Relaxed structures from a DFT study of Mn on Ga's site at the perfect basal screw dislocation in GaN (P63mc)

They can include metastable forms and reference structures, such as a clean host or a free molecule. Learned potentials proposed many of the starting structures, and made any amorphous part.

The defect in the dipole's cell (Ga287MnN288, charge +2, net moment 2 μB), relaxed in r2SCAN:
576
Lattice="16.6421 -15.5336 1.5917 16.5744 15.5336 -1.592 0 0 12.7345" pbc="T T T"
N 23.274 7.407 -0.698
Ga 10.366 8.085 -0.63
N 12.206 7.452 -0.476
Ga 21.433 8.083 -0.515
N 21.44 10.034 -0.496
Ga 12.211 10.671 -0.491
N 21.416 4.867 -0.393
Ga 12.22 5.502 -0.416
N 17.738 7.458 -0.405
Ga 15.897 8.093 -0.398
N 15.9 10.042 -0.404
Ga 17.739 10.681 -0.397
N 15.903 4.864 -0.309
Ga 17.737 5.511 -0.316
N 17.734 12.63 -0.325
Ga 15.896 13.266 -0.303
N 12.203 2.262 -0.18
Ga 21.369 2.921 -0.21
N 17.719 2.273 -0.122
Ga 15.887 2.916 -0.138
N 15.925 -0.318 0.144
Ga 17.751 0.326 0.124
N 21.438 -0.321 0.223
Ga 12.238 0.316 0.186
N 3.862 2.274 0.205
Ga 29.741 2.916 0.182
N 17.767 -2.903 0.329
Ga 15.927 -2.269 0.304
Ga 23.239 0.345 0.325
N 25.971 2.259 0.31
N 12.244 -2.918 0.392
Ga 21.456 -2.275 0.428
N 10.427 -0.324 0.38
Ga 10.41 -2.271 0.535
N 23.297 -2.893 0.635
Ga 7.605 2.904 0.555
N 7.614 4.853 0.609
Ga 26.049 5.499 0.627
N 10.402 -5.505 0.65
Ga 23.307 -4.852 0.659
N 27.012 -5.495 0.935
Ga 6.7 -4.85 0.937
N 9.432 7.444 0.948
Ga 24.2 8.077 0.879
N 6.691 -2.897 0.964
Ga 24.191 2.903 1.043
N 24.22 4.846 0.988
Ga 9.443 5.491 0.964
Ga 27.022 -2.266 1.053
N 20.502 7.458 1.094
Ga 13.136 8.088 1.123
N 13.138 10.037 1.106
Ga 20.505 10.677 1.112
N 28.852 -2.913 1.196
Ga 4.853 -2.272 1.173
N 27.031 -0.316 1.197
N 9.393 2.246 1.243
N 13.147 4.859 1.2
Ga 20.492 5.514 1.203
N 14.975 7.453 1.194
Ga 18.66 8.096 1.18
N 18.665 10.044 1.185
Ga 14.977 10.676 1.19
Ga 6.643 0.348 1.317
N 18.66 4.87 1.283
Ga 14.982 5.504 1.27
N 14.975 12.625 1.274
Ga 18.659 13.266 1.275
N 4.838 -0.321 1.388
N 32.533 -0.317 1.446
Ga 28.849 0.32 1.399
N 20.451 2.27 1.417
Ga 13.135 2.913 1.402
Ga 1.148 0.327 1.475
N 14.967 2.27 1.471
Ga 18.632 2.922 1.452
N 14.994 -13.263 1.713
Ga 18.68 -12.612 1.747
N 18.678 -0.319 1.742
Ga 14.997 0.321 1.719
N 13.173 -0.322 1.792
Ga 20.498 0.334 1.766
N 28.8 2.265 1.758
Ga 4.794 2.926 1.837
N 18.7 -10.662 1.908
Ga 15.019 -10.029 1.915
N 15.007 -2.908 1.911
Ga 18.687 -2.27 1.915
Ga 26.98 2.916 1.924
N 13.181 -10.673 1.978
Ga 20.536 -10.021 1.997
N 15.008 -8.079 1.99
Ga 18.695 -7.439 2.007
N 18.697 -5.488 2.001
Ga 15.009 -4.858 1.995
N 20.528 -2.903 2.019
Ga 13.168 -2.273 1.958
N 24.289 -0.311 2.03
Ga 9.442 0.315 1.964
N 6.592 2.243 2.023
N 20.536 -8.072 2.094
Ga 13.17 -7.443 2.058
N 13.17 -5.496 2.075
Ga 20.537 -4.857 2.076
N 9.463 -8.091 2.231
N 9.462 -2.909 2.167
Ga 24.247 -2.261 2.235
N 26.996 4.853 2.171
Ga 6.664 5.49 2.191
Ga 24.236 -7.449 2.3
N 24.243 -5.492 2.27
Ga 9.47 -4.86 2.256
N 7.632 -5.503 2.504
Ga 26.081 -4.857 2.516
Ga 7.638 -2.258 2.546
N 23.268 7.441 2.495
N 26.071 -2.903 2.602
N 10.389 4.85 2.596
Ga 23.266 5.493 2.591
Ga 10.367 8.083 2.554
N 12.207 7.45 2.708
Ga 21.43 8.093 2.671
N 21.436 10.042 2.689
Ga 12.213 10.668 2.693
N 3.922 -2.905 2.764
Ga 29.782 -2.272 2.814
N 7.686 -0.314 2.757
Ga 26.054 0.318 2.803
N 23.189 2.236 2.766
Ga 10.378 2.908 2.832
N 21.429 4.873 2.788
Ga 12.221 5.501 2.769
N 17.739 7.457 2.78
Ga 15.899 8.092 2.786
N 15.901 10.041 2.78
Ga 17.74 10.68 2.786
N 15.905 4.864 2.876
Ga 17.739 5.51 2.87
N 17.736 12.63 2.859
Ga 15.898 13.265 2.881
N 2.077 -0.317 3.042
N 29.783 -0.321 2.973
Ga 3.901 0.337 3.028
N 12.204 2.262 3.006
Ga 15.89 2.916 3.049
Ga 21.392 2.926 2.959
Ga 31.611 0.322 3.056
N 17.721 2.273 3.067
N 17.756 -13.26 3.315
Ga 15.926 -12.618 3.321
N 15.924 -0.318 3.328
Ga 17.751 0.326 3.309
N 21.444 -0.321 3.401
Ga 12.238 0.316 3.37
N 3.862 2.274 3.388
Ga 29.746 2.914 3.361
N 15.94 -10.669 3.492
Ga 17.776 -10.025 3.506
N 17.767 -2.903 3.514
Ga 15.927 -2.269 3.488
Ga 23.25 0.343 3.478
N 26 2.249 3.513
N 21.465 -10.657 3.59
Ga 12.256 -10.029 3.595
N 17.772 -8.075 3.592
Ga 15.932 -7.442 3.582
N 15.933 -5.491 3.588
Ga 17.771 -4.855 3.585
N 12.245 -2.915 3.576
Ga 21.459 -2.274 3.609
N 10.428 -0.324 3.564
N 12.24 -8.082 3.656
Ga 21.465 -7.442 3.701
N 21.47 -5.488 3.683
Ga 12.243 -4.863 3.673
Ga 10.411 -2.27 3.718
Ga 7.605 2.904 3.739
Ga 10.401 -7.446 3.808
N 10.403 -5.497 3.836
Ga 23.308 -4.851 3.841
N 23.298 -2.892 3.816
N 7.614 4.853 3.793
Ga 26.055 5.498 3.805
N 23.304 -8.089 3.871
N 27.013 -5.498 4.119
Ga 6.699 -4.851 4.12
N 6.691 -2.896 4.147
Ga 9.443 5.491 4.148
N 9.432 7.444 4.133
Ga 24.203 8.09 4.064
Ga 27.024 -2.272 4.233
Ga 24.227 2.909 4.205
N 24.225 4.852 4.167
N 20.502 7.459 4.278
Ga 13.137 8.087 4.307
N 13.139 10.035 4.29
Ga 20.504 10.68 4.297
N 28.855 -2.917 4.38
Ga 4.853 -2.273 4.357
N 27.04 -0.325 4.378
N 9.392 2.246 4.427
N 13.148 4.859 4.385
Ga 20.5 5.514 4.381
N 14.977 7.453 4.379
Ga 18.662 8.096 4.364
N 18.665 10.044 4.37
Ga 14.978 10.674 4.374
Ga 6.643 0.348 4.5
N 18.667 4.87 4.466
Ga 14.984 5.504 4.455
N 14.976 12.624 4.458
Ga 18.659 13.267 4.459
N 4.837 -0.321 4.572
N 32.536 -0.318 4.631
Ga 28.855 0.315 4.58
N 20.474 2.274 4.598
Ga 13.138 2.913 4.588
Ga 18.648 2.922 4.633
Ga 1.15 0.327 4.659
N 14.972 2.271 4.658
N 15 -13.263 4.897
Ga 18.68 -12.612 4.929
N 18.685 -0.316 4.924
Ga 14.999 0.321 4.904
Ga 20.506 0.337 4.944
N 28.818 2.261 4.944
N 13.175 -0.321 4.977
Ga 4.793 2.926 5.02
N 18.7 -10.661 5.091
Ga 15.019 -10.029 5.098
N 15.008 -2.907 5.095
Ga 13.169 -2.272 5.142
Ga 18.69 -2.268 5.097
Ga 9.441 0.315 5.148
Ga 27.003 2.915 5.096
N 13.182 -10.674 5.16
Ga 20.536 -10.02 5.18
N 15.009 -8.08 5.174
Ga 13.171 -7.444 5.24
Ga 18.695 -7.438 5.191
N 18.698 -5.487 5.185
Ga 15.009 -4.858 5.179
N 20.53 -2.901 5.202
N 24.294 -0.31 5.212
N 6.591 2.243 5.206
N 20.536 -8.071 5.278
N 13.171 -5.496 5.258
Ga 20.537 -4.856 5.259
N 9.465 -8.088 5.413
Ga 9.471 -4.854 5.441
N 9.463 -2.905 5.351
Ga 24.25 -2.26 5.413
N 27.003 4.852 5.351
Ga 6.663 5.491 5.375
Ga 24.236 -7.448 5.483
N 24.242 -5.491 5.454
N 7.634 -5.493 5.69
Ga 26.081 -4.859 5.698
Ga 7.638 -2.258 5.729
N 23.271 7.445 5.679
Ga 10.366 8.085 5.738
N 26.072 -2.906 5.784
N 10.389 4.851 5.779
Ga 23.272 5.499 5.763
N 3.922 -2.903 5.949
N 7.686 -0.313 5.941
N 12.206 7.452 5.892
Ga 21.432 8.094 5.853
N 21.436 10.043 5.873
Ga 12.213 10.668 5.876
Ga 29.783 -2.275 5.997
Ga 26.06 0.316 5.967
N 23.202 2.238 5.967
Ga 10.378 2.908 6.015
N 21.438 4.876 5.973
Ga 12.22 5.502 5.952
N 17.741 7.456 5.964
Ga 15.9 8.092 5.97
N 15.901 10.041 5.965
Ga 17.74 10.68 5.97
N 17.735 12.63 6.043
Ga 21.41 2.931 6.145
N 15.91 4.863 6.06
Ga 17.745 5.508 6.053
Ga 15.898 13.265 6.066
N 2.077 -0.316 6.227
N 29.785 -0.324 6.158
Ga 3.901 0.337 6.212
Ga 31.613 0.32 6.24
N 12.203 2.262 6.188
Ga 15.901 2.915 6.234
N 17.74 2.274 6.254
N 17.759 -13.26 6.499
Ga 15.929 -12.618 6.504
N 15.931 -0.316 6.513
Ga 17.759 0.327 6.493
Ga 29.755 2.913 6.543
N 21.448 -0.319 6.584
Ga 12.238 0.316 6.554
N 3.862 2.274 6.572
N 15.94 -10.669 6.675
Ga 17.777 -10.025 6.689
N 17.77 -2.901 6.698
Ga 15.929 -2.268 6.671
N 10.428 -0.323 6.748
Ga 23.251 0.347 6.653
N 26.023 2.249 6.69
N 21.465 -10.656 6.773
Ga 12.262 -10.029 6.776
N 12.242 -8.082 6.839
N 17.773 -8.074 6.776
Ga 15.933 -7.441 6.765
N 15.934 -5.491 6.772
Ga 17.773 -4.853 6.769
N 12.245 -2.915 6.76
Ga 21.46 -2.272 6.791
Ga 21.466 -7.44 6.884
N 21.471 -5.485 6.867
Ga 12.245 -4.863 6.856
Ga 10.411 -2.27 6.903
Ga 7.605 2.904 6.923
Ga 10.404 -7.444 6.988
N 10.405 -5.496 7.019
Ga 23.31 -4.847 7.024
N 23.301 -2.885 6.999
N 7.614 4.854 6.976
Ga 26.069 5.504 6.98
N 23.304 -8.088 7.055
Ga 24.206 8.085 7.249
N 27.012 -5.495 7.305
Ga 6.7 -4.849 7.305
N 6.691 -2.895 7.332
N 24.238 4.863 7.345
Ga 9.443 5.492 7.331
N 9.431 7.445 7.316
Ga 27.024 -2.277 7.41
Ga 24.279 2.936 7.352
Ga 4.853 -2.272 7.541
N 20.505 7.458 7.462
Ga 13.136 8.089 7.491
Ga 18.663 8.096 7.548
N 13.137 10.038 7.475
Ga 20.506 10.679 7.481
N 28.853 -2.917 7.563
N 27.036 -0.325 7.552
N 9.392 2.246 7.61
N 13.148 4.86 7.567
Ga 14.983 5.504 7.636
Ga 20.505 5.514 7.563
N 14.975 7.453 7.561
N 18.666 10.044 7.554
Ga 14.977 10.675 7.557
N 14.973 12.625 7.642
Ga 18.659 13.267 7.643
Ga 6.643 0.348 7.684
N 18.675 4.867 7.652
N 4.837 -0.32 7.756
N 32.535 -0.318 7.817
Ga 1.149 0.327 7.844
Ga 28.856 0.311 7.762
N 14.97 2.27 7.836
N 20.515 2.277 7.8
Ga 13.137 2.914 7.769
Ga 18.664 2.92 7.823
N 15.006 -13.265 8.082
Ga 18.68 -12.612 8.114
N 18.695 -0.312 8.111
Ga 14.999 0.321 8.086
Ga 20.52 0.335 8.133
N 28.825 2.256 8.13
N 13.175 -0.322 8.16
Ga 4.793 2.926 8.204
N 13.185 -10.676 8.343
N 18.7 -10.661 8.275
Ga 15.022 -10.029 8.281
N 15.008 -2.907 8.278
Ga 13.17 -2.272 8.325
Ga 18.692 -2.266 8.282
Ga 9.441 0.315 8.332
Ga 27.021 2.912 8.264
Ga 20.536 -10.02 8.364
N 15.01 -8.08 8.357
Ga 13.172 -7.444 8.423
Ga 18.696 -7.438 8.374
N 13.172 -5.496 8.442
N 18.7 -5.486 8.368
Ga 15.01 -4.858 8.362
Ga 20.539 -4.853 8.443
N 20.534 -2.895 8.387
N 24.271 -0.281 8.414
N 6.592 2.243 8.39
N 20.536 -8.07 8.461
N 9.463 -2.907 8.535
N 27.01 4.844 8.528
N 9.47 -8.087 8.596
N 24.243 -5.487 8.638
Ga 9.472 -4.858 8.626
Ga 24.242 -2.254 8.598
Ga 6.664 5.491 8.558
Ga 24.236 -7.446 8.667
N 7.634 -5.498 8.876
Ga 26.08 -4.852 8.882
Ga 7.638 -2.258 8.914
Ga 23.275 5.477 8.94
N 23.274 7.424 8.867
Ga 10.366 8.087 8.921
N 26.066 -2.892 8.967
N 10.388 4.851 8.963
Ga 21.433 8.089 9.038
N 3.923 -2.904 9.133
N 7.686 -0.313 9.125
Ga 26.046 0.297 9.128
Ga 12.22 5.502 9.135
N 12.206 7.452 9.075
N 17.739 7.457 9.146
N 15.901 10.042 9.148
N 21.439 10.038 9.056
Ga 12.209 10.674 9.06
Ga 29.78 -2.273 9.182
N 23.285 2.304 9.248
Ga 10.378 2.909 9.198
N 15.906 4.864 9.241
N 21.442 4.874 9.162
Ga 17.74 5.509 9.233
Ga 15.898 8.093 9.153
Ga 17.74 10.68 9.154
N 17.734 12.63 9.227
Ga 15.897 13.266 9.249
N 29.779 -0.322 9.344
N 2.077 -0.316 9.411
Ga 3.901 0.338 9.396
Ga 31.61 0.321 9.425
N 12.203 2.262 9.37
N 17.727 2.273 9.426
Ga 15.893 2.916 9.411
Ga 21.404 2.942 9.37
N 17.759 -13.26 9.684
Ga 15.929 -12.618 9.691
N 15.929 -0.317 9.694
Ga 12.238 0.316 9.737
Ga 17.756 0.327 9.674
Ga 29.751 2.917 9.733
N 21.462 -0.304 9.778
N 3.862 2.274 9.756
N 15.941 -10.669 9.861
Ga 17.777 -10.025 9.873
Ga 15.933 -7.441 9.949
N 12.244 -2.917 9.943
N 17.769 -2.901 9.88
Ga 15.929 -2.268 9.855
N 10.428 -0.324 9.931
Ga 23.277 0.309 9.925
N 25.962 2.302 9.859
N 21.465 -10.656 9.957
Ga 12.271 -10.028 9.959
N 12.242 -8.083 10.023
N 17.773 -8.074 9.959
N 15.935 -5.491 9.955
Ga 12.244 -4.865 10.04
Ga 17.773 -4.853 9.952
Ga 21.46 -2.27 9.979
Ga 21.466 -7.441 10.068
N 21.472 -5.485 10.05
Ga 10.411 -2.27 10.086
Ga 7.605 2.904 10.106
N 23.304 -8.087 10.238
Ga 10.403 -7.45 10.174
N 10.404 -5.502 10.205
Ga 23.309 -4.847 10.208
N 23.301 -2.884 10.184
N 7.614 4.854 10.16
Ga 26.078 5.476 10.156
Ga 24.203 8.082 10.432
N 27.011 -5.492 10.486
Ga 6.701 -4.849 10.489
N 6.691 -2.896 10.516
N 24.23 4.745 10.524
Ga 9.443 5.492 10.515
N 9.432 7.445 10.499
Ga 27.016 -2.258 10.597
Mn 24.292 2.851 10.643
N 20.5 7.458 10.644
N 28.845 -2.907 10.747
Ga 4.853 -2.273 10.725
N 27.015 -0.291 10.733
N 14.974 7.454 10.744
Ga 13.135 8.09 10.674
Ga 18.659 8.097 10.731
N 13.136 10.04 10.656
N 18.665 10.044 10.737
Ga 14.976 10.677 10.74
Ga 20.506 10.676 10.665
N 9.392 2.246 10.793
N 13.147 4.86 10.75
N 18.663 4.871 10.832
Ga 14.982 5.505 10.819
Ga 20.494 5.518 10.751
N 14.971 12.627 10.824
Ga 18.659 13.266 10.826
N 4.838 -0.321 10.94
Ga 6.643 0.348 10.868
Ga 28.845 0.321 10.944
N 32.534 -0.318 11
Ga 1.149 0.327 11.027
N 14.968 2.27 11.018
N 20.457 2.272 10.963
Ga 13.136 2.914 10.952
Ga 18.633 2.923 11
N 15.002 -13.264 11.268
Ga 18.68 -12.612 11.298
N 13.174 -0.322 11.343
N 18.684 -0.317 11.292
Ga 14.998 0.321 11.268
Ga 20.502 0.337 11.319
N 28.793 2.267 11.306
Ga 4.794 2.926 11.388
N 13.184 -10.673 11.531
N 18.7 -10.661 11.459
Ga 15.023 -10.029 11.466
Ga 20.536 -10.02 11.547
N 15.01 -8.079 11.541
Ga 15.01 -4.858 11.546
N 15.008 -2.908 11.461
Ga 13.169 -2.273 11.509
Ga 18.688 -2.269 11.466
Ga 9.441 0.315 11.515
Ga 26.992 2.936 11.494
N 20.536 -8.071 11.645
Ga 13.172 -7.443 11.608
Ga 18.695 -7.438 11.558
N 13.172 -5.497 11.626
N 18.699 -5.487 11.552
Ga 20.538 -4.855 11.626
N 20.53 -2.899 11.568
N 24.284 -0.309 11.606
N 6.592 2.243 11.574
N 9.462 -2.908 11.718
N 27 4.864 11.725
Ga 6.664 5.491 11.742
N 9.459 -8.112 11.779
N 24.244 -5.487 11.821
Ga 9.471 -4.857 11.809
Ga 24.247 -2.266 11.792
Ga 24.236 -7.446 11.85
N 7.635 -5.503 12.058
Ga 26.082 -4.853 12.066
Ga 7.638 -2.258 12.097
N 10.388 4.851 12.146
N 26.073 -2.895 12.152
Ga 23.253 5.455 12.152
N 3.923 -2.906 12.316
N 7.686 -0.313 12.308
N 23.154 2.243 12.321
Ga 29.778 -2.269 12.365
Ga 26.051 0.324 12.358
Ga 10.378 2.909 12.382
N 29.774 -0.317 12.522
N 2.077 -0.317 12.593
Ga 3.901 0.338 12.58
Ga 31.607 0.322 12.606
N 17.758 -13.26 12.868
Ga 15.928 -12.618 12.875
N 15.94 -10.669 13.045
N 21.465 -10.656 13.14
Ga 12.265 -10.024 13.147
Ga 17.777 -10.025 13.057
N 17.773 -8.075 13.142
Ga 15.933 -7.441 13.133
N 15.933 -5.492 13.139
Ga 17.772 -4.855 13.136
N 12.241 -8.08 13.206
N 21.47 -5.488 13.234
Ga 12.243 -4.866 13.223
Ga 21.465 -7.442 13.251
N 23.304 -8.088 13.421
Ga 10.399 -7.455 13.359
